First-principles data

With GGA-PBEsol, we obtain for the Co-Pd compound Co4Pd (#166) an elastic constant C13 of 131.2 GPa, an elastic constant C33 of 417.2 GPa, an elastic constant C44 of 89.18 GPa, a largest spin moment on one atom of 1.777 μB, a Poisson's ratio (Hill average) of 0.296 and a longitudinal speed of sound in a polycrystal of 6.101 km/s.

With GGA-PBEsol, we obtain for the V-Mo compound VMo (#129) an elastic constant C13 of 151.9 GPa, an elastic constant C33 of 412.6 GPa, an elastic constant C44 of 62.91 GPa, a Poisson's ratio (Hill average) of 0.336, a longitudinal speed of sound in a polycrystal of 6.413 km/s and a transverse speed of sound in a polycrystal of 3.188 km/s.

With GGA-PBEsol, we obtain for VNiGa (P-6m2) an elastic constant C13 of 111.8 GPa, an elastic constant C33 of 261.5 GPa, an elastic constant C44 of 64.24 GPa, a Poisson's ratio (Hill average) of 0.319, a longitudinal speed of sound in a polycrystal of 5.973 km/s and a transverse speed of sound in a polycrystal of 3.077 km/s.

Calculations on MnIr4 (I4/m) with GGA-PBEsol (remark: not the ground state) yield an elastic constant C13 of 208.3 GPa, an elastic constant C33 of 493.3 GPa, an elastic constant C44 of 255.6 GPa, a largest spin moment on one atom of 2.086 μB, a Poisson's ratio (Hill average) of 0.222 and a longitudinal speed of sound in a polycrystal of 5.376 km/s.